First-principles data

AlIn5N6 [R3], N-site C (C_N) (site 3 of 4), 1 in 12 / GGA-PBE (remark: doubtful: the moment doesn't fit the electron count, so bands are partly filled on this k-mesh) / net spin magnetic moment per cell: 0.751 Bohr magnetons / highest spin moment of any atom: 0.186 Bohr magnetons
Ti2Ni2AlSb [R3m], neutral Al vacancy, 24-atom cell / GGA-PBEsol / net spin magnetic moment per cell: 1.065 Bohr magnetons / highest spin moment of any atom: 0.126 Bohr magnetons
antimony(III) selenide, Sb-site Ge (Ge_Sb) (6-fold site) in a sheet, 4.17% Ge / GGA-PBE / net spin magnetic moment per cell: 1 Bohr magnetons / highest spin moment of any atom: 0.154 Bohr magnetons
Cs2F2GaH4Li [C2/m], Ga-site Ti (Ti_Ga), 1 in 4 / GGA-PBEsol / net spin magnetic moment per cell: 1 Bohr magnetons / highest spin moment of any atom: 0.547 Bohr magnetons